Simulation summary

Formula & Space group & System & Theory & Remark & Result \\
\hline
F$_6$NiRu & P312, trigonal & - & r2SCAN & - & mass density 4.916 g/cm3; average nearest-neighbour interatomic distance 1.942 angstrom; cell parameter a 4.814 angstrom; lattice parameter c 4.607 angstrom; mean Ru-site bond distance (CN = 6) 1.935 angstrom \\
F$_8$TlV & Amm2, orthorhombic & - & WC & - & conduction-band effective mass 0.48 m_0 \\
C$_{16}$H$_4$Br$_4$N$_4$ & P$\bar{1}$, triclinic & - & rVV10 & - & bulk modulus 18 GPa \\
GeNScTi & P$\bar{3}$m1, trigonal & - & PBEsol & - & C$_{33}$ 271.4 GPa; C$_{44}$ 109.2 GPa; Voigt-Reuss-Hill Poisson ratio ν$_{VRH}$ 0.253; longitudinal acoustic velocity (polycrystalline average) 6.863 km/s; transverse acoustic velocity v$_T$ in polycrystalline form 3.948 km/s; θ$_D$ from elastic constants 545.6 K \\
Ga$_2$In$_4$SSe$_5$ & P3m1, trigonal & under 8 GPa & HSE06+D3 & - & theoretical VBM–CBM gap 1.38 eV \\
V2NiAl2B2 & Cmmm & -3% biaxial strain in the (001) plane, other dimensions held & PBEsol+DMFT & - & largest paramagnetic-state d-shell local moment at long times 0.202 μ_B; maximum short-time (τ = 0) d-shell moment 1.806 μ_B; quasiparticle mass renormalization 1.226 \\
Fe3AlSiGe & P4/mmm & - & r2SCAN & - & theoretical VBM–CBM gap 0.00 eV \\
CTaTi$_2$ & P6$_3$/mmc, hexagonal & under 5 GPa & MGGAC & - & electronic DOS in a window of about ±0.2 eV centered on the Fermi energy 0.790 states/eV per atom \\
C$_7$H$_8$O$_2$Te & P$\bar{1}$, triclinic & uniaxial strain ε = +0.75% along [010] & rVV10 & - & energy difference ΔE with respect to the unstrained lattice 0.050 meV per atom; uniaxial stress σ (positive in tension) 0.159 GPa \\
CuLa$_4$O$_7$ & C2/m, monoclinic & under uniaxial strain of +1.6% in the [100] direction, other dimensions fixed & r2SCAN & - & electronic DOS in a window of about ±0.4 eV centered on the Fermi energy 0.064 states/eV per atom; energy difference ΔE with respect to the unstrained lattice 2.266 meV per atom; uniaxial stress σ (positive in tension) 3.289 GPa \\
HfPtSi & P-62m & - & PBEsol & - & C$_{44}$ 105.5 GPa; Voigt-Reuss-Hill Poisson ratio ν$_{VRH}$ 0.307; longitudinal acoustic velocity (polycrystalline average) 4.823 km/s; transverse acoustic velocity v$_T$ in polycrystalline form 2.545 km/s; θ$_D$ from elastic constants 337.4 K \\
CaF$_4$Sr & Cmcm, orthorhombic & - & HSE06 & - & theoretical VBM–CBM gap 7.44 eV \\
Hf2Zr4MnSn2 & Amm2 & - & r2SCAN & - & volume 21.2 Å³/atom \\
HfPdNi2Si4 & Pm & -1.2% uniaxial strain along [001] & r2SCAN & doubtful: it relaxed to a cell whose proportions differ from the given one's by over 8% & electronic DOS in a window of about ±0.2 eV centered on the Fermi energy 0.390 states/eV per atom; energy difference ΔE with respect to the unstrained lattice 0.647 meV per atom; uniaxial stress σ (positive in tension) -1.073 GPa \\
CO$_2$ & Pbcn, orthorhombic & under 1 GPa & GLLB-SC & - & conduction-band effective mass 0.77 m_0 \\
Al$_2$Au$_2$Cd$_2$Sr & R$\bar{3}$m, rhombohedral & - & r2SCAN & - & bulk modulus 68 GPa \\
F$_3$PTe & Pmn2$_1$, orthorhombic & under 8 GPa & rev-vdW-DF2 & - & volume 15.8 Å³/atom \\
Ca$_2$Ga$_2$O$_5$ & Ima2, orthorhombic & +1% equibiaxial strain in (001) & HSEsol & - & theoretical direct band gap 3.661 eV \\
As$_4$B$_3$Ga$_3$Sb$_2$ & P3m1, trigonal & - & SevenNet-l3i5 (machine-learned potential) & - & volume 19.7 Å³/atom \\
In$_3$S$_4$ & C2/m, monoclinic & - & r2SCAN & - & cell parameter a 14.04 angstrom; lattice parameter b 3.833 angstrom; lattice parameter c 6.550 angstrom; mass density 4.844 g/cm3; average nearest-neighbour interatomic distance 2.599 angstrom; β (conventional cell) 113.2 deg \\
AlCu$_5$ & P2/m, monoclinic & - & r2SCAN & - & electronic DOS in a window of about ±0.2 eV centered on the Fermi energy 0.272 states/eV per atom \\
GeNi$_3$Si$_2$ & Pmm2, orthorhombic & +2.25% [001]/[100] shear strain & r2SCAN & - & average nearest-neighbour interatomic distance 2.323 angstrom; smallest first-neighbour distance of nickel 2.289 angstrom; d$_{max}$ from Ni to its first coordination shell 2.725 angstrom \\
Mg2SeS & P-4m2 & -3% uniaxial strain along [100], other dimensions held & GLLB-SC & - & conduction-band effective mass 0.31 m_0 \\
CdHg$_3$Te$_4$ & Amm2, orthorhombic & - & r2SCAN & - & volume 35.5 Å³/atom \\